Calculated properties

α-AlF3(01-12) decorated with a single added AlF3 unit, reaction Al(SCH3)3* → Al(SCH3)3(g) at the added Al atom (originally bonded to 5 F), cell area 1.92 nm² by HSE06-D3(BJ)//r2SCAN+rVV10 (remark: not checked against measurements) → energy cost of releasing the etch product from the surface into the gas phase 3.67 eV
β-Ga2O3(010) slab with a fluorinated surface holding 11.6 F per nm², reaction Ga(CO)2* + 3 F* → Ga vacancy + GaF3(CO)2(g) at a top Ga atom (originally bonded to 3 F and 2 O), cell area 1.37 nm² by RPBE//r2SCAN+rVV10 (remark: not checked against measurements; a state may be metastable; the surface is metastable, as it has a lower form) → energy cost of releasing the etch product from the surface into the gas phase 1.16 eV
clean (-111)-oriented slab of monoclinic HfO2, reaction Hf(SCH3)4* + 4 H* (on O) → Hf vacancy holding 4 H + Hf(SCH3)4(g) at a top Hf atom (originally bonded to 6 O), cell area 1.31 nm² by HSE06-D3(BJ)//r2SCAN+rVV10 (remark: not checked against measurements; a state may be metastable; the last uptake includes an O atom's return to its site) → energy cost of releasing the etch product from the surface into the gas phase 5.48 eV
ZnO(10-10) (wurtzite, P6_3mc, bare surface), reaction Zn(dmae)2* + 2 H* (on O) → Zn vacancy holding 2 H + Zn(dmae)2(g) (dmae = 2-dimethylaminoethoxide) at a top Zn atom (originally bonded to 3 O), cell area 1.34 nm² by rev-vdW-DF2//r2SCAN+rVV10 (remark: not checked against measurements; crowded by its periodic images) → energy cost of releasing the etch product from the surface into the gas phase 4.00 eV
clean bixbyite Y2O3(111), reaction Y(HCOO)3* + 3 H* (on O) → Y vacancy holding 3 H + Y(HCOO)3(g) at a top Y atom (originally bonded to 5 O), cell area 1.94 nm² by ωB97M-V//r2SCAN+rVV10 (remark: not checked against measurements; a state may be metastable) → energy cost of releasing the etch product from the surface into the gas phase 6.20 eV
(100) crystal plane of beta-phase ZrF4, as a surface, reaction Zr(HCOO)3* + F* → Zr vacancy + ZrF(HCOO)3(g) at a top Zr atom (originally bonded to 6 F), cell area 1.54 nm² by RPBE//r2SCAN+rVV10 (remark: not checked against measurements) → energy cost of releasing the etch product from the surface into the gas phase 0.67 eV
MgF2(110) facet, reaction Mg(CO)* + 2 F* → Mg vacancy + MgF2(CO)(g) at a top Mg atom (originally bonded to 5 F), cell area 1.58 nm² by HSE06-D3(BJ)//r2SCAN+rVV10 (remark: not checked against measurements) → energy cost of releasing the etch product from the surface into the gas phase 6.03 eV
fluorine-terminated rutile SnO2(110) at 9.3 F nm⁻², reaction Sn(CH3)* + 3 F* → Sn vacancy + SnF3(CH3)(g) at a top Sn atom (originally bonded to 5 O and 1 F), cell area 1.29 nm² by rev-vdW-DF2//r2SCAN+rVV10 (remark: not checked against measurements; a state may be metastable; sensitive to the slab's thickness) → energy cost of releasing the etch product from the surface into the gas phase 4.52 eV
Rh(111) surface with an adatom, reaction RhCl2(PMe3)* → RhCl2(PMe3)(g) at the added Rh atom (originally bonded to 3 Rh), cell area 1.55 nm² by r2SCAN+rVV10 (remark: not checked against measurements; a state may be metastable; its electronic state is in doubt; r2SCAN+rVV10's magnetism here may be an artefact) → energy cost of releasing the etch product from the surface into the gas phase 4.05 eV
F-terminated m-ZrO2(-111) (18.0 F nm⁻²), reaction Zr* + 4 F* → Zr vacancy + ZrF4(g) at a top Zr atom (originally bonded to already come out onto the surface, 6.4 Å from its site, and has 6 F), after surface restructuring, in a cell of 1.33 nm² by rev-vdW-DF2//r2SCAN+rVV10 (remark: not checked against measurements; the surface has many rebuilt forms, and lower ones may exist; the surface is metastable, as it has a lower form) → energy cost of releasing the etch product from the surface into the gas phase 2.01 eV
fluorinated (111) facet of bixbyite In2O3 carrying 3.4 F per square nanometre, reaction InCl3* → In vacancy + InCl3(g) at a top In atom (originally bonded to 3 O and 3 F), cell area 1.78 nm² by ωB97M-V//r2SCAN+rVV10 (remark: not checked against measurements; a state may be metastable) → energy cost of releasing the etch product from the surface into the gas phase 5.88 eV
(100) facet of δ-ZnCl2, reaction Zn(en)* + 2 Cl* → Zn vacancy + ZnCl2(en)(g) (en = ethylenediamine) at a top Zn atom (originally bonded to 4 Cl), cell area 1.82 nm² by rev-vdW-DF2//r2SCAN+rVV10 (remark: not checked against measurements) → energy cost of releasing the etch product from the surface into the gas phase 1.92 eV
a-HfF4, reaction Hf(C2H5)* + 3 F* → Hf vacancy + HfF3(C2H5)(g) at a top Hf atom (originally bonded to 6 F), cell area 1.39 nm² by HSE06-D3(BJ)//r2SCAN+rVV10 (remark: not checked against measurements; one site of one small amorphous model) → energy cost of releasing the etch product from the surface into the gas phase 2.78 eV
fluorinated α-Al2O3(0001) with 15.3 F/nm², reaction Al(hfac)* + 2 F* → Al vacancy + AlF2(hfac)(g) at a top Al atom (originally bonded to 3 O and 3 F), cell area 1.37 nm² by ωB97M-V//r2SCAN+rVV10 (remark: not checked against measurements; a state may be metastable) → energy cost of releasing the etch product from the surface into the gas phase 2.35 eV
NiCl2(10-14) with a single NiCl2 unit added, reaction Ni(CO)2* + 2 Cl* → NiCl2(CO)2(g) at the added Ni atom (originally bonded to 4 Cl), cell area 1.44 nm² by rev-vdW-DF2//r2SCAN+rVV10 (remark: not checked against measurements; its electronic state is in doubt) → energy cost of releasing the etch product from the surface into the gas phase 1.20 eV
a-AlOF, reaction Al(hfac)2* + F* → Al vacancy + AlF(hfac)2(g) at a top Al atom (originally bonded to 4 F and 2 O), after surface restructuring, in a cell of 1.39 nm² by rev-vdW-DF2//r2SCAN+rVV10 (remark: not checked against measurements; a state may be metastable; one site of one small amorphous model) → energy cost of releasing the etch product from the surface into the gas phase 3.30 eV